Calculated properties

monoclinic SiGe5N8 in No. 6 by DFT-LDA (remark: doubtful: it includes the strain energy of another functional's geometry) → energy of mixing from Si3N4 and Ge3N4 in the P63/m structure 10.47 meV/atom
monoclinic Si3Ge3N8 in No. 6 by DFT (PBE) (remark: doubtful: it includes the strain energy of another functional's geometry) → energy of mixing from Si3N4 and Ge3N4 in the P63/m structure 15.18 meV/atom
monoclinic Si5GeN8 in No. 6 by DFT (PBEsol) → energy of mixing from Si3N4 and Ge3N4 in the P63/m structure 9.629 meV/atom